| Crystal | Case | Functional | Remark | G_rel of the 5th TS (Ge-O bond scission, T = 25 °C, referenced to separated reactants) [kJ mol⁻¹] | Gibbs energy ΔG of the post-reactive complex relative to the reactants at infinite separation (25 °C) [kJ mol⁻¹] |
|---|---|---|---|---|---|
| Ge–O bond-breaking reaction in acid hydrolysis of SiGe oxide with H3O⁺(aq), modeled by the GeF3-OSiH3 cluster | plus 3 explicit H2O, etchant conc. 1 M, proceeding associatively | ωB97M-V/C-PCM//B3LYP-D4 | this method missed its lab check | 56.0 | 5.7 |